formula; space group; case; theory; remark; result
Fe2Ni3Au; P4/mmm; -; WC; -; net magnetic moment μ 1.2 μB per atom
HfSn3S6Te2; P3m1; -; r²SCAN+D3(BJ); -; lowest zone-center optical phonon frequency (negative if imaginary) 15.00 cm⁻¹
YFe2Al2C; P4/mmm; -; MS-PBEl; -; mean density of states in a window of roughly ±0.4 eV centred on EF 0.383 states/eV per atom
Rb2Na2TiSe4; C222; -; r²SCAN+D3(BJ)-ATM; -; V/N 33 Å3/atom
Ti2ZrS5Se; P3m1; -; HSE12s+SOC; -; calculated minimum direct energy gap 0.547 eV
Hf2TaVS4Se4; C2/m; -; HISS; -; largest single-site spin moment (m_max) 1.893 μB
Sr2ZrSnO6; Pm; -; LDA; -; calculated energy band gap 2.7 eV
Al2NP; R3m; -; PBEsol; -; incompressibility 112 GPa
Zn2SiO4; I-42m; -; PBEsol; -; electron effective mass m* 0.35 m0
AgSnGaF6; P312; at 10 GPa; DD-r²SCANH; -; calculated energy band gap 4.8 eV
Nb5Pd; Cmmm; (010)-plane biaxial strain: +2%, cell clamped out of plane; PBEsol; -; "mean density of states in a window of roughly ±0.2 eV centred on EF 0.893 states/eV per atom; total energy per atom referenced to zero strain 17.06 meV per atom; direction-averaged in-plane stress σip (positive for tension) 7.689 GPa"
1T-VSe2; -; -; HISS; doubtful: the cells may be in different spin or electronic states, so their differences needn't come from the stated change; largest single-site spin moment (m_max) 1.774 μB
SrB2ZrS3O3; P1; -; HSE06; -; calculated energy band gap 3.4 eV
TiS2; P63mc; -; LDA; -; lowest zone-center optical phonon frequency (negative if imaginary) 28.86 cm⁻¹
Hf2VS3Se3; R3; -; TPSS; -; net magnetic moment μ 0.1 μB per atom
ordered Hf0.5Ti0.5Ni2; F-43m; -; r2SCAN; -; "a-axis lattice constant 6.758 Å; D_calc 9.925 g/cc; average nearest-neighbor distance 2.520 Å; mean Ni–neighbor distance (6 nearest neighbors) 2.389 Å"